{"compound": "Cs2AgSbCl6 double perovskite", "space_group": "Fm-3m", "method": "GGA-PBE", "harmonic mean of the directional hole effective masses [m0]": 0.425}
{"compound": "Al₂BP₃", "space_group": "I4̄m2", "system": "uniaxial [100] strain of -1%", "method": "r²SCAN", "harmonic mean of the directional hole effective masses [m0]": 0.345}
{"compound": "C", "space_group": "Fd-3m", "system": "+1% biaxial strain in the (001) plane", "method": "LDA", "harmonic mean of the directional hole effective masses [m0]": 0.338, "elastic strain energy [meV/atom]": 3.895, "average in-plane normal stress (+ tensile, − compressive) [GPa]": 11.66, "experiment": "unstrained C (diamond, Fd-3m): hole mass = 0.75 m_e (300 K, density-of-states)"}
{"compound": "MgSe2", "space_group": "Pa-3", "system": "on the lattice of MgTe2", "method": "LAK", "remark": "doubtful", "harmonic mean of the directional hole effective masses [m0]": 1.030}
{"compound": "ringwoodite (magnesium orthosilicate)", "system": "7.5 GPa", "method": "revTPSS", "remark": "doubtful", "harmonic mean of the directional hole effective masses [m0]": 2.920}
{"compound": "matlockite-type CaFCl", "system": "ε_biax = +3% in the (001) plane", "method": "LDA", "remark": "doubtful", "harmonic mean of the directional hole effective masses [m0]": 1.524}
{"compound": "Al₂PAs", "space_group": "P4̄m2", "system": "ε_biax = +1% in the (001) plane", "method": "GGA-PBEsol", "harmonic mean of the directional hole effective masses [m0]": 0.277, "G_Hill [GPa]": 42.58, "E_Hill [GPa]": 107.7, "elastic stiffness coefficient c11 [GPa]": 140.4, "elastic stiffness coefficient c12 [GPa]": 31.97}
{"compound": "vacancy-ordered double perovskite cesium hexachlorostannate", "system": "ε_biax = -1% in the (001) plane", "method": "r²SCAN", "remark": "doubtful", "harmonic mean of the directional hole effective masses [m0]": 1.766}
{"compound": "GaAlP₂", "space_group": "P4̄m2", "system": "ε_biax = +1.2% in the (110) plane", "method": "GGA-PBE", "harmonic mean of the directional hole effective masses [m0]": 0.271}
{"compound": "Na₂LiF₃", "space_group": "Immm", "method": "PW91", "remark": "doubtful", "harmonic mean of the directional hole effective masses [m0]": 2.785}
{"compound": "YScIn2N4", "space_group": "I-4m2", "method": "GGA-PBEsol", "remark": "doubtful", "harmonic mean of the directional hole effective masses [m0]": 0.798}
{"compound": "BaAlGeH", "space_group": "P3m1", "system": "ε_biax = -2% in the (0001) plane", "method": "LDA (VWN)", "remark": "doubtful", "harmonic mean of the directional hole effective masses [m0]": 0.224}
{"compound": "Cd₂SSe", "space_group": "P4̄m2", "system": "ε_biax = -1.6% in the (001) plane", "method": "revTPSS", "harmonic mean of the directional hole effective masses [m0]": 0.236, "elastic strain energy [meV/atom]": 2.010, "average in-plane normal stress (+ tensile, − compressive) [GPa]": -0.677}
{"compound": "magnesium oxide", "space_group": "Fm3̄m", "system": "uniaxial [001] strain of -0.8%", "method": "GGA-PBEsol", "harmonic mean of the directional hole effective masses [m0]": 0.841, "elastic strain energy [meV/atom]": 0.558, "longitudinal stress in uniaxial tension (+) or compression (−) [GPa]": -2.161}
{"compound": "3C-silicon carbide", "space_group": "F4̄3m", "system": "uniaxial [110] strain of +2.4%", "method": "GGA-PBEsol", "harmonic mean of the directional hole effective masses [m0]": 0.489, "elastic strain energy [meV/atom]": 7.663, "longitudinal stress in uniaxial tension (+) or compression (−) [GPa]": 10.23, "experiment": "unstrained SiC (3C, F-43m): hole mass = 0.45 m_e"}
{"compound": "O3-NaRhO₂", "system": "ε_biax = -4.5% in the (0001) plane", "method": "WC", "remark": "doubtful", "harmonic mean of the directional hole effective masses [m0]": 2.798}